DFT results

| formula | symmetry | case | functional | remark | average outward breathing displacement of the defect's nearest neighbours [Å] | maximum change in position of a host atom [Å] |
|---|---|---|---|---|---|---|
| rhombohedral MnSe | R3̄m | neutral Se_Mn (7-fold site), 24-atom cell | PBEsol | not the ground state | 0.145 | 0.467 |